First-principles data

formula & system & functional & result \\
\hline
fifth transition state in the aqueous cleavage of the B-N bond of B(NH2)2-NHB(NH2)2 (a cluster model of boron nitride) by water (helped by H3PO4) & 3 further explicit waters, etchant at 1 mol/L, associative path; at this point: B-N breaks & B3LYP-D4/C-PCM & B-N distance (bond to the leaving group) 2.289 Å; magnitude of the imaginary frequency 192 cm-1 \\
gas-phase reaction BBr3 + (CH3)2NNH2 → BBr2NHN(CH3)2 + HBr & - & ωB97X-D3(BJ) & B-N distance (new bond in the first product) 1.39 Å; B-N Mayer bond order (new bond in the first product) 1.52; Hirshfeld charge on the B in the first product 0.12 e; H-Br distance (new bond in the second product) 1.42 Å; H-Br Mayer bond order (new bond in the second product) 0.99 \\